Computed values

| Formula | System | Method | Deformation energy of the surface [eV] | Deformation energy of the adsorbate [eV] | Interaction energy of the deformed adsorbate and surface [eV] | Nonlocal dispersion term of the adsorption energy [eV] |
|---|---|---|---|---|---|---|
| Se(SiMe3)2 adsorbed on α-cristobalite SiO2(101) with 4.9 single silanols per nm² | coverage 0.61 per nm², intact | r2SCAN+rVV10 | 0.17 | 0.04 | -1.04 | -0.44 |
| EtSH adsorbed on Si(111), with one CH3 on each top Si atom | molecularly adsorbed at 0.87 per nm² | r2SCAN+rVV10 | 0.00 | 0.00 | -0.26 | -0.17 |